DFT results

interstitial H near the Si3N4/Si(001) interface, 0.3 Å into the Si from interface 2, bonded to 1 N at charge +1, bonded to 1 N at charge -1 | TASK (remark: one site in one model; shallow levels aren't counted; the H stays a proton, with its electrons on the stack's own atoms) | energetically favored charge state with EF at the VBM of silicon: 1 e | stable charge state at the Si CBM: 0.00 e
silicon vacancy (V_Si) in the vicinity of the Si(110)-SiO2 interface, 2.9 Å into the Si from interface 1, Si coordination 4 | DFT-r2SCAN (remark: one site in one model; shallow levels aren't counted) | energetically favored charge state with EF at the VBM of silicon: 0.00 e | stable charge state at the Si CBM: -1 e
HfO2/SiO2 on Si(110), Si dangling bond (backed by three Si, a centre of the Pb family) near the interface, 0.9 Å into the Si from interface 1, the upper (110) face of Si against SiO2 | DFT-r2SCAN (remark: one site in one model; shallow levels aren't counted) | energetically favored charge state with EF at the VBM of silicon: 1 e | stable charge state at the Si CBM: 0.00 e
regular Si-Si bond with added 2 H near the interface of Si4O5N2 on Si(001), 1.0 Å from interface 1 on the Si side | DFT-HSE06 (remark: one site in one model; shallow levels aren't counted) | energetically favored charge state with EF at the VBM of silicon: 2 e | stable charge state at the Si CBM: 0.00 e
interstitial H near the HfO2/Si(001) interface, 7.9 Å into the Si from interface 2, the lower (001) face of Si against HfO2, bonded to 2 Si at charge +1, bonded to 1 Si at charge -1 | TASK (remark: one site in one model; shallow levels aren't counted; its depth differs with its charge) | energetically favored charge state with EF at the VBM of silicon: 1 e | stable charge state at the Si CBM: -1 e
V_O defect in the interface region of Al2O3 on Si(001), Al2O3/Si(001) interface 1 (upper Si face), 6.7 Å into the a-Al2O3, site coordinated by 3 Al | DFT-r2SCAN (remark: one site in one model; shallow levels aren't counted; includes a wider rearrangement of the stack; a lower structure may be missing) | energetically favored charge state with EF at the VBM of silicon: 2 e | stable charge state at the Si CBM: 0.00 e
interstitial hydrogen near the interfaces of a Hf0.5Zr0.5O2/SiO2 bilayer dielectric on Si(001), 1.4 Å into the amorphous Hf0.5Zr0.5O2 from interface 3, the second interface of SiO2 with Hf0.5Zr0.5O2, bonded to 1 O at charge +1, bonded to 2 Hf + 1 Zr at charge -1 | TASK (remark: one site in one model; shallow levels aren't counted; includes a wider rearrangement of the stack; its depth differs with its charge) | energetically favored charge state with EF at the VBM of silicon: 1 e | stable charge state at the Si CBM: -1 e